Simulation summary

## tetragonal ditantalum silicide (I4/mcm, tetragonal), Ta self-interstitial, forcing a single Si atom off its regular site
RPBE + defect scattering theory results
remark: not checked against measurements; less reliable, as a host atom has left its site; spin-orbit coupling would change it
orientationally averaged specific residual resistivity (dilute limit): 79.8 μΩ cm per at.%